Computed values

AM05 gives ordered Sr0.5Ca0.5TiO3 (Fm-3m) (remark: doubtful: it includes the strain energy of another functional's geometry) a formation energy of -3.27 eV/atom. DFT (LDA) gives AlBN2 (P-4m2) ((001) biaxial strain, ε∥ = -3.6%, ε⊥ = 0) (remark: without LO-TO splitting) a highest zone-center phonon frequency of 1025 cm-1. DFT (PBE) predicts that alpha-CaAlF5 (C2/c) (+3% shear strain between [001] and [010]) has an energy relative to the unstrained cell of 2.055 meV/atom and a shear stress of 1.614 GPa. rigid-ion Morse (force field) gives Ge3O8Zr (C222) (+0.5% equibiaxial strain in (001)) an energy relative to the unstrained cell of 0.555 meV/atom and a mean in-plane stress, positive in tension of 1.576 GPa. DFT (r2SCAN) gives RbCo2F7 (Cmmm) a largest spin moment on one atom of 3.170 μB. DFT (PBE) predicts that NaBiZr2O6 (P4/mmm) (remark: doubtful) has a hole mass (harmonic mean over directions) of 1.690 m_e. SevenNet-0+D3(BJ) (machine-learned potential) gives pilsenite (Bi4Te3) (+3% equibiaxial strain in (0001)) an energy relative to the unstrained cell of 4.951 meV/atom and a mean in-plane stress, positive in tension of 0.898 GPa. DFT (PBEsol) gives MoN2Ta (Imm2) a density of states within about 0.2 eV of the Fermi level of 0.354 states/eV per atom and a mean Fermi velocity of 4.908 10⁵ m/s.